formula & space group & functional & result \\
\hline
strontium chromium tin oxide (Sr$_2$CrSnO$_6$) & C2/m & r2SCAN+U & mean spins with what they induce (Cr) 2 μB \\
sodium lutetium palladium oxide (NaLuPdO$_3$) & C2/m & r2SCAN & electrons per atom (filled shells, O 2p) 5.0; band centre from the valence band top (filled shells, O 2p) -3.48 eV \\